* O-transfer step from adsorbed RuO2 to the Ru(10-15) surface, RuO2* → RuO* + O*: harmonic transition-state theory on optB88-vdW//rev-vdW-DF2 (remark: the same calculation in rev-vdW-DF2 missed its lab check on barriers) log10 k_fwd (s⁻¹) at 200 °C 9.1, log10 k_fwd (s⁻¹) at 300 °C 9.8, log10 k_fwd (s⁻¹) at 400 °C 10.2, log10 kb (s⁻¹ per site, unit coverages) at 300 °C 5.0, log10 γ at 300 °C, γ = reaction probability per gas-surface collision 0.0
* F-transfer step from adsorbed SiH3F to the Mo(110) surface, SiH3F* → SiH3* + F*: harmonic transition-state theory on rev-vdW-DF2 (remark: this method missed its lab check on barriers; it probably has a faster way to split) log10 k_fwd (s⁻¹) at 200 °C -1.1, log10 k_fwd (s⁻¹) at 300 °C 1.3, log10 k_fwd (s⁻¹) at 400 °C 3.0, log10 kb (s⁻¹ per site, unit coverages) at 300 °C 2.3, log10 γ at 300 °C, γ = reaction probability per gas-surface collision 0.0